Calculated properties

Task: estimate the transition-state theory on r²SCAN-D4//PBE0-D3(BJ) with Lindemann falloff result for the gas-phase reaction Ir(acac)(cod) → Ir(CH3)(cod) + CH3C(O)CHCO (acac: acetylacetonate, cod: 1,5-cyclooctadiene) (remark: the same calculation in ωB97M-V missed its lab check on main-group rates; the saddle lies below the separated products; a bond opens before this saddle, over an unknown barrier).
Answer: log10 of an upper bound on the rate constant in s⁻¹ (300 °C, in 100 Pa of N2) -6.9

Q: What does a collision-limit estimate on ωB97M(2)//PBE0-D3(BJ) with Lindemann falloff give for the gas-phase reaction ScCl3 → ScCl2 + Cl (remark: not checked against measurements)?
A: The log10 of an upper bound on the rate constant in s⁻¹ (300 °C, in 100 Pa of N2) is -30.8.

Task: estimate the a collision-limit estimate on r²SCAN-D4//PBE0-D3(BJ) with Lindemann falloff result for the gas-phase reaction MoOF2 → MoF2 + O (remark: not checked against measurements).
Answer: log10 of an upper bound on the rate constant in s⁻¹ (300 °C, in 100 Pa of N2) -46.4

Task: estimate the a collision-limit estimate on ωB97M-V//PBE0-D3(BJ) with Lindemann falloff result for the gas-phase reaction cyclo[CH(CH3)CH2CH2CH2CH2] → cyclo[CH2CH2CH2CH2CH] + CH3 (remark: not checked against measurements).
Answer: log10 of an upper bound on the rate constant in s⁻¹ (300 °C, in 100 Pa of N2) -13.8

Q: What does a collision-limit estimate on r²SCAN-D4//PBE0-D3(BJ) with Lindemann falloff give for the gas-phase reaction OCHCHCO → OCCHCO + H (remark: not checked against measurements)?
A: The log10 of an upper bound on the rate constant in s⁻¹ (300 °C, in 100 Pa of N2) is -14.9.

Q: What does a collision-limit estimate on PBE0-D3(BJ) with Lindemann falloff give for the gas-phase reaction WH2Cp2 → WCp2 + H2 (remark: not checked against measurements; the products need a change of spin)?
A: The log10 of an upper bound on the rate constant in s⁻¹ (300 °C, in 100 Pa of N2) is 2.5.

Task: estimate the a collision-limit estimate on CCSD(T)//PBE0-D3(BJ) with Lindemann falloff result for the gas-phase reaction Zn(C2H5)I → ZnI + C2H5 (remark: not checked against measurements).
Answer: log10 of an upper bound on the rate constant in s⁻¹ (300 °C, in 100 Pa of N2) -8.5

Task: estimate the a collision-limit estimate on CCSD(T)//PBE0-D3(BJ) with Lindemann falloff result for the gas-phase reaction AlH2(Me-amd) → AlH2 + Me-amd (Me-amd: N,N'-dimethylacetamidinate) (remark: not checked against measurements; the program warned about an electronic state).
Answer: log10 of an upper bound on the rate constant in s⁻¹ (300 °C, in 100 Pa of N2) -28.4

Q: What does a collision-limit estimate on PBE0-D3(BJ) with Lindemann falloff give for the gas-phase reaction WO2I2 → WO2I + I (remark: not checked against measurements)?
A: The log10 of an upper bound on the rate constant in s⁻¹ (300 °C, in 100 Pa of N2) is -12.8.

Q: What does transition-state theory on ωB97M(2)//PBE0-D3(BJ) with Lindemann falloff give for the gas-phase reaction Al(N(CH3)2)2(MeCp) → Al(cyclo[C(CH2)CHCHCHCH])(N(CH3)2) + HN(CH3)2 (remark: the same calculation in ωB97M-V missed its lab check on main-group rates; the saddle lies below the separated products)?
A: The log10 of an upper bound on the rate constant in s⁻¹ (300 °C, in 100 Pa of N2) is -1.9.

Task: estimate the a collision-limit estimate on CCSD(T)//PBE0-D3(BJ) with Lindemann falloff result for the gas-phase reaction Ni(PF3)4 → Ni(PF3)3 + PF3 (remark: not checked against measurements).
Answer: log10 of an upper bound on the rate constant in s⁻¹ (300 °C, in 100 Pa of N2) 5.8

Task: estimate the a collision-limit estimate on PBE0-D3(BJ) with Lindemann falloff result for the gas-phase reaction cyclo[CH(CH2CH3)CH2CH2CH2CH2CH2] → cyclo[CH(CH2)CH2CH2CH2CH2CH2] + CH3 (remark: not checked against measurements).
Answer: log10 of an upper bound on the rate constant in s⁻¹ (300 °C, in 100 Pa of N2) -13.9